Computed values

HfZrS2Se2 (P3m1), I substituting for Se (site 4 of 4), 1 in 16; optB86b-vdW; theoretical widest band gap in the vicinity of the Fermi level: 0.407 eV; theoretical occupied-unoccupied gap: 0.000 eV
BaAu2SiSe4 (I222); r²SCAN; hole eff. mass (directional harmonic avg.): 0.466 mₑ
(1 1 0) UNi2Sn surface (Fm-3m), 4.5 Å film; GGA-PBEsol; magnetic moment per atom: 0.4 μB/atom
LaOH (F-43m); HSE; cell volume per atom: 15 A^3/atom
TiSn2PtS8 (P-3m1); DFT-LDA; theoretical widest band gap in the vicinity of the Fermi level: 0.303 eV; theoretical occupied-unoccupied gap: 0.303 eV
Ir4BiSb3Se4 (R3); r²SCAN; cell volume per atom: 20 A^3/atom
ordered Mg0.5Zn0.5Sc2O4 (R3m), neutral Sc vacancy (6-fold site), 28-atom cell; HSE; theoretical widest band gap in the vicinity of the Fermi level: 3.075 eV; theoretical occupied-unoccupied gap: 1.522 eV; net magnetic moment of the simulation cell (spin only): 3 μB; highest spin moment of any atom: 0.832 μB
Ba3Ti2MnO9 (P-3m1), neutral Ba vacancy (site 2 of 2), 30-atom cell, from the pure elements; r²SCAN; E_form: 9.5 eV